{"compound": "tetragonal ordered Mg0.5Cd0.25Zn0.25O(100) surface", "space_group": "#121", "system": "7.1 Å thick", "method": "DFT-LDA", "EA [eV]": 6.21}
{"compound": "tetragonal Br5 Cs2 F1 Re1(100) surface", "space_group": "#107", "system": "11.2 Å thick", "method": "HISS", "remark": "not the ground state", "EA [eV]": 3.80}
{"compound": "trigonal N2 S1 Zr2(11-20) surface", "space_group": "#164", "system": "7.2 Å thick", "method": "HLE17", "EA [eV]": 4.09}
{"compound": "rhombohedral Au1 Ba2 I1 O2(11-20) surface", "space_group": "#166", "system": "6.5 Å thick", "method": "revTPSS", "EA [eV]": 1.73}
{"compound": "Hg2Zn2S3Se", "space_group": "Cm", "system": "(010) surface, 6.0 Å film", "method": "WC", "EA [eV]": 3.71}
{"compound": "SrO", "space_group": "P63/mmc", "system": "(10-11) surface, 14.9 Å film", "method": "rVV10", "EA [eV]": 3.09, "measured": "SrO (Fm-3m): electron affinity 1 eV"}
{"compound": "tetragonal Cr1 Cu1 O3 S1 Sr2(100) surface", "space_group": "#129", "system": "3.9 Å thick", "method": "r²SCAN+rVV10", "EA [eV]": 1.41}
{"compound": "monoclinic ordered PbCdS1.5Te0.5(010) surface", "space_group": "#8", "system": "6.1 Å thick", "method": "GGA-PBEsol", "EA [eV]": 3.36}
{"compound": "monoclinic ordered Sn0.6Ge0.4Se2", "space_group": "#12", "system": "2D form, layer count 2", "method": "HSE12", "EA [eV]": 5.39}
{"compound": "ordered HfPtS1.5Se2.5", "system": "Te substitutional on S (Te_S) (site 1 of 3) in a sheet, site fraction 1/9", "method": "HSEsol", "EA [eV]": 4.82}
{"compound": "tetragonal ordered In0.4Ga0.2Al0.4Sb(100) surface", "space_group": "#119", "system": "8.9 Å thick", "method": "GGA-PBEsol", "EA [eV]": 4.06}
{"compound": "monoclinic ordered SnS0.25Se1.75", "space_group": "#8", "system": "2D form, layer number N = 1", "method": "rVV10", "remark": "doubtful", "EA [eV]": 5.47}
{"compound": "monoclinic ordered Sn0.5Ge0.5S0.5Se1.5", "space_group": "#11", "system": "2D form, layer number N = 1", "method": "HSE12s", "EA [eV]": 5.41}
{"compound": "CaAuAs", "space_group": "P63mc", "system": "(11-20) surface, 4.4 Å film", "method": "r²SCAN", "EA [eV]": 3.45}
{"compound": "orthorhombic Co2 Cu1 F8 Sr1(010) surface", "space_group": "#65", "system": "3.6 Å thick", "method": "r²SCAN", "EA [eV]": 5.40}
{"compound": "monoclinic ordered In0.4Al0.6N(100) surface", "space_group": "#5", "system": "14.6 Å thick", "method": "GGA-PBEsol", "EA [eV]": 3.51}
{"compound": "orthorhombic Se4 Sn1 Zr1", "space_group": "#36", "system": "2D form, layer count 2", "method": "rVV10", "EA [eV]": 4.43}
{"compound": "Hf1 S6 Sn1 Ti1", "system": "neutral Ti-on-Hf antisite (Ti_Hf) in a sheet, 36 atoms per supercell", "method": "HISS+SOC", "EA [eV]": 5.66}
{"compound": "monoclinic ordered HfS1.5Se0.5", "space_group": "#6", "system": "2D form, layer count 2", "method": "r²SCAN+rVV10", "EA [eV]": 5.10}
{"compound": "tetragonal silver monochloride(100) surface", "space_group": "#136", "system": "3.5 Å thick", "method": "mTASK", "EA [eV]": 1.67, "measured": "AgCl (Fm-3m): electron affinity 3 eV"}
{"compound": "monoclinic O3 Sr1 Tc1(100) surface", "space_group": "#12", "system": "6.1 Å thick", "method": "SOGGA", "EA [eV]": 2.38}
{"compound": "rhombohedral lead metastannate(11-20) surface", "space_group": "#148", "system": "5.5 Å thick", "method": "r²SCAN", "EA [eV]": 3.32}
{"compound": "rhombohedral sodium hexachlorozirconate(IV)", "space_group": "#148", "system": "2D form, layer count 4", "method": "r²SCAN+D3(BJ)", "EA [eV]": 4.26}
{"compound": "Rb3TaSe2Po2", "space_group": "Fmm2", "system": "(110) surface, 8.5 Å film", "method": "HSE12", "EA [eV]": 2.71}